DFT results

According to LDA, TaSi2 (tantalum silicide) [C2/m] (under uniaxial strain of -1% in the [001] direction) has a N(E) within ~0.2 eV of EF of 0.571 states/eV per atom.
At the HSE level, intermetallic Co2Pt2Ni3 [C2/m] (ε = +2.4% along [010], all other strain components zero) (remark: doubtful: it relaxed to a cell whose proportions differ from the given one's by over 8%) shows a N(E) within ~0.2 eV of EF of 0.281 states/eV per atom, a spin polarisation near the Fermi level of -19.62 %, a largest local spin magnetic moment μ_spin of 2.375 Bohr magnetons, an elastic strain energy of 4.757 meV atom⁻¹ and a σ_uniaxial (tensile > 0) of 4.881 GPa.
According to GGA-PBEsol, ZrPdAl [Imma] has a N(E) within ~0.2 eV of EF of 1.070 states/eV per atom.
According to TASK, intermetallic CrCo4Ga3 [P4/mmm] (external pressure of 16 GPa) has a N(E) within ~0.2 eV of EF of 0.499 states/eV per atom, a spin polarisation near the Fermi level of 57.32 % and a largest local spin magnetic moment μ_spin of 2.022 Bohr magnetons.
According to PBEsol+SOC, intermetallic UFeAl [P-62m] (remark: doubtful) has a N(E) within ~0.2 eV of EF of 1.834 states/eV per atom, a largest local spin magnetic moment μ_spin of 0.433 Bohr magnetons and a maximum absolute site-resolved orbital moment m_orb of 0.409 Bohr magnetons.
According to HSE, hcp Cr [P63/mmc] has a N(E) within ~0.2 eV of EF of 0.621 states/eV per atom, a Fermi-surface average of vF of 6.511 10⁵ m/s and a structural energy difference ΔE relative to the bcc phase of 554.7 meV atom⁻¹.
According to GGA-PBEsol, Cu3AsSe4 [P-43m] has a N(E) within ~0.2 eV of EF of 0.416 states/eV per atom.
According to GGA-PBEsol, In4SeS [Amm2] has a N(E) within ~0.2 eV of EF of 0.267 states/eV per atom.